Calculated properties

## amorphous InGaZnO4 with a low mass density of 4.75 g cm⁻³, O atom (bonded to 1 In and 2 Ga; 3.30 Å from the defect) at an O vacancy (charge +2; the missing O was bonded to 3 In and 1 Ga; nearest metals In at 2.0 Å, Ga at 2.2 Å, In at 2.4 Å, In at 2.8 Å and Zn at 3.5 Å)
r²SCAN results
remark: such values missed their lab check; a learned potential made the glass
quadrupole coupling C_Q of ¹⁷O: 4.57 MHz
field-gradient asymmetry η: 0.52